Compound	Case	Method	Remark	Result
Mo(110), with half a layer of O in threefold hollows (2×1)	surface Mo atom (bonded to O and 10 Mo, and to F of the adsorbate; 1.1 Å below the adsorbate-free surface's top heavy atom) beside intact adsorbed CF2, coverage 0.89 per nm²	r2SCAN+rVV10	-	Mo–O bond length 2.06 angstrom; shortest Mo–Mo bond length 2.61 angstrom; longest Mo–Mo bond 3.20 angstrom; length of the Mo-F bond to the adsorbed species 2.40 angstrom
bare (111)-oriented copper surface	Mo atom (in Cl2MoO; bonded to O and 2 Cl, and to 4 Cu of the surface) of the adsorbed product of the step MoO2Cl2 → MoOCl2* + O*, 1.14 nm⁻² coverage	r2SCAN+rVV10	not fully relaxed in its magnetic state; the product may have lower forms	Mo–O bond length 1.66 angstrom; Mo–Cl bond length 2.32 angstrom; distance from Mo to the nearest surface Cu atom 2.39 angstrom; length of the longest bond from molybdenum to surface copper 3.12 angstrom; z − z(top heavy atom of the adsorbate-free surface) 2.2 angstrom